First-principles data

We ran PBE on Ti$_{4}$Si$_{2}$PbGe [Pmmm] ((1+1) SL) (remark: doubtful: the cell's symmetry or starting geometry may have kept it from a lower structure) and found that its average bond length from Pb to its 12 closest atoms is 2.970 angstrom.